Computed values

formula; case; theory; ²⁵Mg nuclear quadrupole coupling constant [MHz]; atomic spin population (Voronoi partitioning) [electrons]
rock-salt magnesia; substitutional Fe on the Mg site, charge -1, spin 3/2, about D2h symmetry, nucleus: Mg with 6 O at 2.01 to 2.11 Å, 4.23 Å from the atom with the most spin, mean of 2 alike; r2SCAN on HSE06 geometries; -4.81; 0.003